Within PBE, wurtzite gallium nitride in P63mc, No. 186 (at 1.5 GPa) (remark: doubtful: it includes the strain energy of another functional's geometry) is found to have an enthalpy relative to the P63/mmc phase of -409.5 meV atom⁻¹.